Calculated properties

1. unsupported 6-cation-layer HfO2 (-111) slab cleaved from the monoclinic P21/c phase, bare, doped with 1 La for Hf and 1 F for O per 44 Å² cell, dopants in the outermost cation layer: r2SCAN on r2SCAN+rVV10 geometries (remark: the same calculation in r2SCAN+rVV10 missed its lab check) E_seg(La) relative to mid-slab sites (negative if the segregated site is preferred) -2.786 eV per La
2. substrate-free Hf0.5Zr0.5O2 film with a thickness of 6 cation layers, cut parallel to the (100) plane of the polar Pca21 crystal, polar axis c, Hf and Zr in alternate planes, 1×2 cell, bare, doped with 1 La for Hf and 1 interstitial H per 51 Å² cell, dopants in the outermost cation layer at the face with the lower vacuum level before doping: r2SCAN on r2SCAN+rVV10 geometries (remark: the same calculation in r2SCAN+rVV10 missed its lab check; the doped film is only metastable) E_seg(La) relative to mid-slab sites (negative if the segregated site is preferred) -2.539 eV per La